Calculated properties

Sc on 4H-SiC(0001)
functional: DFT (r2SCAN)
specific interface energy γ_i: -0.70 J/m2

tetragonal Mo2N(100) grown on orthorhombic Cu3Al(001)
functional: r²SCAN+rVV10
work of separation: 2.94 J/m2
smallest cross-interface atomic separation: 2.19 Å
ΔΦ (film relative to the substrate): -0.69 eV